| compound | symmetry | system | theory | remark | result |
|---|---|---|---|---|---|
| Zr15TiCo8 | Imm2 | - | r2SCAN | - | average DOS within approximately ±0.4 eV of the Fermi level 1.042 states/eV per atom |
| CsKAgSb | No. 11 | Va(Sb)⁰ center, 32-atom supercell, referenced to the pure elements | r2SCAN+rVV10 | doubtful | defect formation enthalpy ΔHf 3.24 eV |
| In5As2Sb3 | Imm2 | (100) surface, 9.0 Å film | r2SCAN | - | surface formation energy 0.47 J/m2 |
| SrSc₄Zn₅ | No. 123 | (110) slab, d_slab = 4.8 Å | HSE06 | - | workfunction 3.45 eV |
| skutterudite iridium triarsenide | - | Rh(Ir) center, 1 of 8 replaced | B3LYP | - | calculated largest Eg near the Fermi energy 0.888 eV; calculated electronic gap between occupied and empty levels 0.888 eV |
| CaNiCN | No. 129 | - | PBEsol | - | volume per atom 10.8 Å³/atom |
| Mg₂PdBi | No. 123 | Pd(Bi)⁰ center, 32-atom supercell | r2SCAN+SOC | - | average DOS within approximately ±0.4 eV of the Fermi level 0.329 states/eV per atom |
| Sc4IrNi2 | R-3m | (0001) surface, 7.2 Å film | PBEsol | - | workfunction 2.65 eV |
| ordered NbWS₂.₅Se₁.₅ | No. 1 | Te(Se) center (site 3 of 3), 1 of 6 replaced | PET-OMAD-S (machine-learned potential) | doubtful: it includes the strain energy of another functional's geometry | substitutional energy 0.83 eV |
| ordered GaAs₀.₃₇₅Sb₀.₆₂₅ | No. 1 | - | LDA | - | average DOS within approximately ±0.4 eV of the Fermi level 0.055 states/eV per atom |
| Hf2InN | R3m | neutral N interstitial, 28-atom cell | HSE06 | - | average DOS within approximately ±0.4 eV of the Fermi level 0.309 states/eV per atom |
| Mg₂PtAg₃O₆ | - | (010) thin film, ~14 Å thick ({11-20} of the parent hexagonal lattice), outermost Mg replaced by Ba | HSE06 | - | workfunction 3.13 eV |
| Sc₃Ni₄Ge₄ | No. 71 | Va(Sc)⁰ center (6-fold site), 33-atom supercell, referenced to the pure elements | HSE06 | doubtful: it includes the strain energy of another functional's geometry | defect formation enthalpy ΔHf 3.45 eV |
| Al4NP3 | R3m | - | PBEsol | - | hole conductivity effective mass (directional harmonic mean) 0.352 m₀; Hill shear modulus 44.14 GPa; VRH Young's modulus 115.1 GPa; stiffness matrix element C11 152.5 GPa; stiffness matrix element C12 69.25 GPa |
| Mg₂CdSc₃Ta₃ | No. 42 | - | PET-OMat-S (machine-learned potential) | - | Hill shear modulus 26.63 GPa; VRH Young's modulus 71.32 GPa; maximum phonon frequency at Γ (simulation cell) 250.7 cm-1; excess enthalpy over a mechanical mixture of I4mm MgScTa and I4mm CdScTa -13.22 meV/atom; VRH Poisson's ratio 0.339; longitudinal sound speed in the polycrystalline material 3.826 km/s |
| ordered RbNaCdTe₀.₅Se₁.₅ | No. 6 | - | PBEsol | - | electron effective mass 0.19 m₀ |
| Ba8Bi5Se | I-4 | neutral Ba vacancy (9-fold site), 28-atom cell | r2SCAN | - | mean radial displacement of the defect's first coordination shell (positive outward) -0.039 Å; maximum atomic displacement in the host lattice 0.634 Å |
| SrAg₂GaSn | No. 44 | Ag(Ga)⁰ center, 25-atom supercell | HSE06 | - | average DOS within approximately ±0.4 eV of the Fermi level 0.349 states/eV per atom |
| Ag₃Cu₂ | No. 99 | (110) slab, d_slab = 4.0 Å | HSE06 | doubtful: it includes the strain energy of another functional's geometry | surface formation energy 0.98 J/m2 |
| ScNiZn₄ | No. 51 | Hf(Sc) center, 1 of 4 replaced | N12 | doubtful: it includes the strain energy of another functional's geometry | substitutional energy 0.40 eV |
| Ru₂Co₄Cu | No. 156 | - | r2SCAN | - | average DOS within approximately ±0.4 eV of the Fermi level 0.852 states/eV per atom; spin polarisation near the Fermi level -41.13 %; maximum local spin moment 2.020 Bohr magnetons |
| Ni8Si7Ge | R3 | - | PBEsol | - | calculated energy band gap 0.00 eV |
| V5W11 | P4/mmm | neutral V vacancy (site 1 of 3), 32-atom cell, V-rich | SOGGA | doubtful: it includes the strain energy of another functional's geometry | defect formation enthalpy ΔHf 4.68 eV |
| Na₂Cu₂CrTe₄ | No. 12 | (010) slab, d_slab = 5.9 Å | HSE06 | - | net magnetization 0.37 μB per atom |
| FePd₃Cu | No. 63 | (001) slab, d_slab = 5.8 Å | LDA | - | workfunction 5.16 eV |
| ordered Hg₀.₃₇₅Zn₀.₆₂₅S₀.₇₅Se₀.₂₅ | No. 156 | Va(Hg)⁰ center (site 1 of 3), 48-atom supercell | LDA | - | net magnetic moment of the simulation cell (spin only) 0.001 Bohr magnetons; maximum local spin moment 0.000 Bohr magnetons |
| TaSn₂SSe₅ | No. 8 | free-standing 2D crystal, 1L nanosheet | rVV10 | - | average DOS within approximately ±0.2 eV of the Fermi level 0.209 states/eV per atom |
| NaTaN₂ | No. 122 | Si(N) center, 1 of 16 replaced | r2SCAN | - | net magnetic moment of the simulation cell (spin only) 1 Bohr magnetons; maximum local spin moment 0.316 Bohr magnetons |
| ScCuIn | No. 194 | (112̄0) slab, d_slab = 9.0 Å | PBEsol | - | calculated energy band gap 0.00 eV |
| vanadium aluminium carbide MAX phase | No. 194 | - | HSE06 | - | average DOS within approximately ±0.4 eV of the Fermi level 0.402 states/eV per atom |
| orthorhombic LaTiO3 | Pnma | Sr substituting for La, 1 in 8 | OFR2 | - | average DOS within approximately ±0.4 eV of the Fermi level 0.453 states/eV per atom |
| FeAl₆Ge₂ | No. 157 | As(Ge) center, 1 of 12 replaced | MACE-MPA-0 (machine-learned potential) | - | substitutional energy -0.47 eV |